{"compound": "delafossite copper aluminum dioxide", "space_group": "R-3m", "method": "r2SCAN, from the elastic constants", "polycrystalline longitudinal sound velocity [km/s]": 7.72, "S-wave velocity VS of the polycrystalline aggregate [km/s]": 4.15, "elastic Debye temperature [K]": 622}
{"compound": "CuPaCl6", "space_group": "R-3", "method": "r2SCAN, from the elastic constants", "polycrystalline longitudinal sound velocity [km/s]": 2.74, "S-wave velocity VS of the polycrystalline aggregate [km/s]": 1.56, "elastic Debye temperature [K]": 171}
{"compound": "scheelite-type CaZnF4", "method": "r2SCAN, from the elastic constants", "polycrystalline longitudinal sound velocity [km/s]": 5.05, "S-wave velocity VS of the polycrystalline aggregate [km/s]": 2.11, "elastic Debye temperature [K]": 295}
{"compound": "Ti5ZnBi3", "space_group": "P63/mcm", "method": "r2SCAN+rVV10, from the elastic constants", "polycrystalline longitudinal sound velocity [km/s]": 4.70, "S-wave velocity VS of the polycrystalline aggregate [km/s]": 2.70, "elastic Debye temperature [K]": 336}
{"compound": "Sr3Mg3CuHg2", "space_group": "P-62m", "method": "r2SCAN, from the elastic constants", "polycrystalline longitudinal sound velocity [km/s]": 3.00, "S-wave velocity VS of the polycrystalline aggregate [km/s]": 1.36, "elastic Debye temperature [K]": 146}